First-principles data

Ga-Zn-O in the amorphous phase (Ga:Zn at. ratio 2:1), O atom (bonded to 2 Ga and 1 Zn; 3.71 Å from the defect) at interstitial H (charge +1; as a hydroxyl; nearest metals Ga at 2.3 Å, Zn at 2.6 Å, Zn at 2.6 Å, Ga at 3.0 Å and Zn at 3.3 Å) / r2SCAN (remark: not checked against measurements; a learned potential made the glass; without the cell's charged background, about 0.2 eV higher per unit of positive charge; with the core hole its sign may differ) / initial-state contribution to the O 1s binding energy shift from the average over O atoms in the defect-free film 0.16 eV / O 1s binding energy shift in the initial-state approximation, relative to the same atom without the defect -0.14 eV